DFT results

* surface reaction AlH(N(CH$_{3}$)$_{3}$)(ads) → Al(N(CH$_{3}$)$_{3}$)(ads) + H(ads) on Mo(110): optB88-vdW//rev-vdW-DF2 (remark: the same calculation in rev-vdW-DF2 missed its lab check) E$_{a}$ from the adsorbed reactant 0.05 eV
* formation of cyclo[C(CH$_{2}$CH$_{3}$)CH$_{2}$CH$_{2}$CHCHCH]* and H* from cyclo[C(CH$_{2}$CH$_{3}$)CH$_{2}$CH$_{2}$CH$_{2}$CHCH]* on the Ru(0001) facet: r2SCAN+rVV10//rev-vdW-DF2 (remark: the same calculation in rev-vdW-DF2 missed its lab check) E$_{a}$ from the adsorbed reactant 0.58 eV
* H abstraction from adsorbed BH$_{2}$OC(CF$_{3}$)(CHC(CF$_{3}$)(O)), giving BHOC(CF$_{3}$)(CHC(CF$_{3}$)(O))* + H*, on Ir(211): r2SCAN+rVV10//rev-vdW-DF2 (remark: the same calculation in rev-vdW-DF2 missed its lab check; a bond is so stretched that an adsorbate may be little more than its pieces; the barrier may be far too high, as the path may not begin at the reactant's lowest pose) E$_{a}$ from the adsorbed reactant 0.33 eV